DFT results

Compound  System  Functional  Remark  Result
Hf(NH2)F2(a) → Hf(NH2)F(a) + F(a) on HfN(100)-Hf/N  -  rev-vdW-DF2  this method puts whole depositions too far uphill  reaction energy (each species adsorbed separately) 0.13 eV
hafnon (hafnium orthosilicate)  complex of a P-for-Si substitution and a Hf monovacancy, charge 0, spin 1/2, about C1 symmetry, nucleus: Si with 4 O at 1.61 to 1.70 Å, 1.7 Å from the atom with the most spin  r2SCAN on HSE06 geometries  this charge is never the stable one; the isotropic part lacks core polarization  isotropic ²⁹Si hyperfine coupling a 33.8 MHz; axial ²⁹Si hyperfine coupling b (A∥ = a + 2b) -0.87 MHz
the reaction Ru(cyclo[CCHCHCHCH])* → Ru* + cyclo[CCHCHCHCH]* on Al/Ru-terminated RuAl(110)  -  optB88-vdW//rev-vdW-DF2  the same calculation in rev-vdW-DF2 missed its lab check; an adsorbate's ring lies on the surface, and has nearly left its metal; no saddle, and the path may rise further  energy of the proposed path's top above the adsorbed reactant 1.63 eV
Ir(acac)3* -> Ir(acac)2* + acac* on Ir(111), CO precoverage 3.7 per nm²  1.61 nm² cell, acac: acetylacetonate  harmonic transition-state theory on rev-vdW-DF2  this method missed its lab check on clean surfaces' barriers; any barrier to entering the layer is left out; DFT didn't follow the whole path; may be too fast, as any rise to the separated fragments isn't counted  log10 of the reaction probability per collision from the gas (300 °C, if the layer doesn't block it) -6.8